[GGA-PBEsol] monoclinic ZrO₂, space group P21/c, with Sn substituted on 6.25% of the cation sublattice, clamped to the polar phase's (001) plane at +2% biaxial strain, in its own lowest orientation, one quasi-random Zr30Sn2O64 cell (remark: not checked against measurements): shortest pseudocubic lattice parameter = 5.143 Å, intermediate axis length of the pseudocubic unit cell = 5.149 Å, long-axis lattice parameter of the pseudocubic cell = 5.368 Å
[r2SCAN meta-GGA] polar Pca2₁ ZrO₂ containing Ga on 12.5% of cation sites together with compensating O-site vacancies on 3.12% of O sites, clamped to the polar phase's (001) plane at -2% biaxial strain, in its own lowest orientation, one quasi-random Zr28Ga4O62 cell (remark: not checked against measurements): shortest pseudocubic lattice parameter = 4.953 Å, intermediate axis length of the pseudocubic unit cell = 5.177 Å, long-axis lattice parameter of the pseudocubic cell = 5.305 Å
[r2SCAN meta-GGA] gadolinium-doped Hf₀.₂₅Zr₀.₇₅O₂, antipolar orthorhombic phase (Pbca), 12.5% of cation sites doped, 3.12% of oxygen sites vacant as compensation, stress-free, one quasi-random Zr21Hf7Gd4O62 cell (remark: not checked against measurements): shortest pseudocubic lattice parameter = 5.094 Å, intermediate axis length of the pseudocubic unit cell = 5.159 Å, long-axis lattice parameter of the pseudocubic cell = 5.287 Å
[HSE06 hybrid DFT] P21/c monoclinic phase of HfO₂ with La dopants on 6.25% of cation sites and W co-dopants on 3.12%, stress-free, one quasi-random Hf29La2WO64 cell (remark: not checked against measurements): shortest pseudocubic lattice parameter = 5.166 Å, intermediate axis length of the pseudocubic unit cell = 5.196 Å, long-axis lattice parameter of the pseudocubic cell = 5.352 Å